Computed values

Crystal  Symmetry  Method  Result
Bi2HgTe4  R-3m  r2SCAN with spin-orbit coupling  r2SCAN+SOC band gap 0.05 eV
TiGePo  P4/nmm  r2SCAN with spin-orbit coupling  r2SCAN+SOC band gap 0.00 eV; topologically nontrivial band gap (r2SCAN) 0.00 eV
hexagonal Na3Bi  P63/mmc  r2SCAN with spin-orbit coupling  r2SCAN+SOC band gap 0.00 eV; topologically nontrivial band gap (r2SCAN) 0.00 eV
TlAg2GaTe4  I-4  r2SCAN with spin-orbit coupling  r2SCAN+SOC band gap 0.00 eV; topologically nontrivial band gap (r2SCAN) 0.00 eV
NaCa2AuBi2  P3m1  r2SCAN with spin-orbit coupling  r2SCAN+SOC band gap 0.00 eV; topologically nontrivial band gap (r2SCAN) 0.00 eV